Simulation summary

Si2GeSn (P3m1, trigonal) by HSE06 hybrid DFT → calculated maximum bandgap in the neighbourhood of the Fermi energy 0.401 eV, calculated E_LUMO − E_HOMO 0.401 eV